gadolinium-doped wurtzite GaN (8.33% of cation sites), (0001) film, equibiaxial strain 0%, one SQS realization (Ga44Gd4N48), lowest unconstrained path found for polarization switching in 48 f.u. | DFT (r2SCAN) (remark: not checked against measurements) | ferroelectric switching barrier: 94.2 meV per formula unit
scandium-doped wurtzite AlN (41.7% of cation sites), ε = 0% (biaxial), (0001) film, Al28Sc20N48 SQS supercell, collective wurtzite-to-wurtzite inversion via the layered-hexagonal geometry | DFT-PBEsol (remark: not checked against measurements) | ferroelectric switching barrier: 122.0 meV per formula unit | relative energy of the reversed state (initial state = 0, dopants not redistributed): -2.2 meV per formula unit